First-principles data

Crystal, Space group, System, Functional, Remark, Result
Ti2Pd2Ag, P4/mbm, -, OFR2, -, calculated band gap 0.00 eV
hexagonal YH3O3, -, -, WC, -, calculated smallest direct gap 3.747 eV
ZrNiCuSi2, I-4m2, "(100) surface, 5.6 Å film", LDA, doubtful: it includes the strain energy of another functional's geometry, surface energy 2.51 J/m2
Ba2HfS2Se2, I4/mmm, -, sX-LDA, -, mean electron effective mass 0.26 m_e